Calculated properties

At the r²SCAN ΔSCF on r²SCAN+rVV10 geometries level, a Si atom (in Br3Si; bonded to 3 Br, and to O of the surface) of reacted SiBr4 (split into Br3Si (on O) and Br (on Hf)) on a-HfO₂ (6.7 OH/nm²) (surface coverage 0.84 nm⁻²) (remark: its lab check passed, but had no case like this; one small patch, and a learned potential made the glass; other products may be lower) shows a Si 2p3/2 core ionization energy (relative to the vacuum level of the surface with no adsorbate, calibrated using one experimental peak) of 107.20 eV.

At the r²SCAN+rVV10 level, the etch step (*N)3Si(NH2) + HF(g) → (*N)3SiF + NH3(g) (HF replacing NH2, with a neighbouring group of the surface as the proton's relay) on Si₃N₄ (amorphous, surface NH₂: 4.3 nm⁻², surface NH: 4.3 nm⁻²) (four-coordinate Si site, Si-N = 1.73/1.73/1.79/1.79 Å in the initial state, 1.73 Å bond dissociates, 1.16 nm² periodic cell) (remark: not checked against measurements; its edge-sharing tetrahedra may be unusually reactive; one patch of a glass that a learned potential made; one site of one small amorphous model; the surface is metastable, as it has a lower form) shows an overall reaction energy (isolated reactants to isolated products) of -1.08 eV, a reaction energy ΔEr (free reactants to adsorbed products, desorption excluded) of -1.40 eV and an energy required to desorb the volatile reaction product of 0.32 eV.

According to r²SCAN+rVV10, a shorted capacitor of wurtzite Al0.67Sc0.33N (0001) between Al(111) electrodes (8 cation planes thick, ordered alloy with zigzag chains of the rarer cation, fcc Al strained to fit the film, abrupt single-domain model, polarized from bottom to top, with one N vacancy in the outermost layer at the top interface, one per 55 Å², neutral cell, planes counted from the interface that the polarization points away from) (remark: not checked against measurements; an electrode reconstructed) has an out-of-plane polar offset Δz(cation–anion) at cation plane 1 of 0.48 Å, an out-of-plane polar offset Δz(cation–anion) at cation plane 2 of 0.50 Å, an out-of-plane polar offset Δz(cation–anion) at cation plane 3 of 0.50 Å, an out-of-plane polar offset Δz(cation–anion) at cation plane 4 of 0.50 Å, an out-of-plane polar offset Δz(cation–anion) at cation plane 5 of 0.50 Å and an out-of-plane polar offset Δz(cation–anion) at cation plane 6 of 0.49 Å.

According to DD-PBE0 on HSE06 geometries, substitutional Ca on the Zr site complexed with substitutional Ta on the Zr site (CaZr–TaZr) in baddeleyite (zirconium dioxide) (charge 0, spin 1/2, about C1 symmetry, nucleus: Zr with 7 O at 2.07 to 2.22 Å, 2.22 Å from the atom with the most spin) (remark: this charge is never the stable one; the isotropic part is numerically unsure by about 3 MHz; the isotropic part lacks core polarization) has an isotropic hyperfine parameter a for zirconium-91 of 9.52 MHz.

At the PBEsol + Landauer transport level, Mg-decorated Σ3 (111)[11̄0] STGB of BCC W (occupying W lattice sites, 5.75 solutes per nm²) (remark: the same calculation in r2SCAN missed its lab check on pure metals' clean boundaries; may not be converged) shows a solute-induced increase in specific grain boundary resistance of 0.99 fΩ m², an area-normalized resistance of 2.40 fΩ m², a mean electron reflection probability of 69.1 % and a G/A (Landauer) of 0.2874 ×10¹⁵ S/m².

At the rev-vdW-DF2 level, the reaction Zr(N(CH3)2)2(Cp)* → Zr(N(CH3)2)(Cp)* + N(CH3)2* on Al-terminated D023-ZrAl3(110) (remark: this method missed its lab check) shows an activation energy from the adsorbed reactant of 0.81 eV.

According to transition-state theory on r²SCAN+rVV10, one Kr atom in InGaZnO₄ in non-crystalline form (one amorphous cell, at the diffusion path's bottleneck, nearest atom 1.62 Å from its center in the gas-free matrix, minimum penetrant–matrix distance Kr–Zn 2.59 Å) (remark: not checked against measurements; a learned potential made the glass; bonds of the glass change; a lower path may be missing; uncertain by an order of magnitude or more; a real film may be far more permeable) has a common logarithm of that cell's permeation coefficient in mol/(m s Pa) for a dilute gas at 25 °C of -89.5, a common logarithm of that cell's permeation coefficient in mol/(m s Pa) for a dilute gas at 200 °C of -61.8 and a common logarithm of that cell's permeation coefficient in mol/(m s Pa) for a dilute gas at 400 °C of -47.7.

According to LAK on r²SCAN geometries, an O atom (bonded to 2 Ga and 1 Zn; 1.74 Å from the defect) at interstitial H (charge -1; as a hydroxyl; nearest metals Zn at 2.4 Å, Ga at 2.4 Å, Ga at 2.4 Å, Zn at 2.5 Å and Ga at 2.6 Å) in a-Ga-Zn-O (cation ratio Ga:Zn = 2:1) (remark: such values missed their lab check; a learned potential made the glass; metals trap two of the electrons; includes a lasting rearrangement of the glass; the sign means little, as η is near 1) has an oxygen-17 quadrupolar coupling C_Q of -3.68 MHz.

At the optB86b-vdW level, a bilayer of SnSSe (Se-Sn-S from the bottom) on PtSe2 sliding from AbC AcB to AbC BaC stacking (sites lettered from the bottom, anions in capitals, strained to a common lattice) (remark: not checked against measurements) shows a lattice constant of 3.729 Å, a change in the electrostatic potential step (top vacuum minus bottom vacuum) of -209.9 mV and a magnitude of ΔP_2D/2 on switching (out-of-plane dipole per unit area) of 0.929 pC/m.

At the LAK on r²SCAN geometries level, an In atom (bonded to 5 O; to 6 O without the defect; 2.34 Å from the defect) at an O vacancy holding one H (charge -1; as H on metal; the missing O was bonded to 4 In; nearest metals In at 2.1 Å, In at 2.2 Å, In at 2.3 Å, In at 2.4 Å and Ga at 2.7 Å) in amorphous In-Ga oxide (In:Ga = 2:1) (remark: such values missed their lab check, which had only other elements; a learned potential made the glass; it may ionize in a larger cell; metals trap two of the electrons, and in HSE06 such forms are almost never as stable as charge +1) shows a ¹¹⁵In NMR quadrupolar coupling parameter C_Q of -222 MHz.

At the ωB97M-V/SMD//B3LYP-D4 with 12 explicit outer waters and a learned potential's vibrations level, the aqueous conversion of [Co(NH3)3(H2O)3]²⁺ (octahedral, quartet) to [Co(NH3)3(H2O)3]²⁺ (octahedral, doublet) (remark: not checked against measurements; unsure by about 10 kJ/mol) shows a change in standard Gibbs free energy at 25 °C of 35.0 kJ mol⁻¹.

According to DFT-r2SCAN, an O atom (bonded to 3 In and 1 Ga; to 2 In and 1 Ga without the defect; 3.78 Å from the defect) at interstitial H (charge -1; as a hydroxyl; nearest metals Ga at 2.4 Å, In at 2.5 Å, In at 2.6 Å, Ga at 2.6 Å and Ga at 2.8 Å) in a-In-Ga-O (cation ratio In:Ga = 1:1) (remark: such values missed their lab check; a learned potential made the glass; it may ionize in a larger cell; metals trap two of the electrons, and in HSE06 such forms are almost never as stable as charge +1; includes a lasting rearrangement of the glass) has an oxygen-17 quadrupolar coupling C_Q of -3.40 MHz and a quadrupole asymmetry parameter η of 0.71.

According to LAK on r²SCAN geometries, an O atom (bonded to 1 Ga and 2 Zn at 1.84 to 2.00 Å) in amorphous In-Ga-Zn-O (In:Ga:Zn = 1:1:4) (no defects, quench #6) (remark: such values missed their lab check; a learned potential made the glass) has an oxygen-17 quadrupolar coupling C_Q of 4.60 MHz.

At the r²SCAN+rVV10 level, polar orthorhombic (Pca21) Hf0.5Zr0.5O2 with N on 3.12% of the anion sites and F on 3.12% of the anion sites (stress-free, one quasi-random Hf16Zr16O60N2F2 cell) shows a Hf effective coordination number of 6.8, an average length of bonds to Hf of 2.137 Å, a Zr effective coordination number of 6.7, an average length of bonds to Zr of 2.145 Å, an O effective coordination number of 3.4 and an average length of bonds to O of 2.138 Å.

At the HSE06 on r²SCAN geometries level, Si₃Ge (space group P-4m2) in which O replaces 2.08% of the Si atoms (7.5×10²⁰ cm⁻³) (long-range-ordered alloy, q = 0 dopant with periodic images, nearest neighbors 2 Si and 2 Ge, r2SCAN lattice of the undoped host, site point group mm2, no SOC) (remark: not checked against measurements) shows a zone-folding-corrected conduction-band group velocity relative to the undoped band's, at the Fermi level that one electron per dopant would give of 0.91, a Bloch character of the unfolded conduction band at the filling level for one electron per dopant atom of 86 %, an O-projected weight of the conduction band at the EF expected for one electron per dopant of 1.3 % and a pre-doping CB weight on the replaced atom at EF for 1 e⁻ per dopant of 1.5 %.

At the rev-vdW-DF2 level, the reaction MoCp(CO)2(NO)(g) + 7/2 O3(g) → Mo(s) + 4 CO2(g) + 3 CO(g) + 1/2 N2(g) + 5/2 H2O(g) (remark: this method missed its lab check, putting depositions too far uphill) shows an electronic energy change of the reaction, ΔE of -24.80 eV, a thermodynamic driving force as ΔG of reaction at 200 °C, each gas at 1 bar of -28.58 eV, a thermodynamic driving force as ΔG of reaction at 300 °C, each gas at 1 bar of -29.35 eV and a thermodynamic driving force as ΔG of reaction at 400 °C, each gas at 1 bar of -30.12 eV.